DFT results

We ran r2SCAN+rVV10 on TlSn$_2$Br$_5$ (Fmmm) and found that its calculated largest energy gap near the Fermi level is 2.514 eV and its calculated HOMO-LUMO energy gap ΔE$_{HL}$ is 2.514 eV.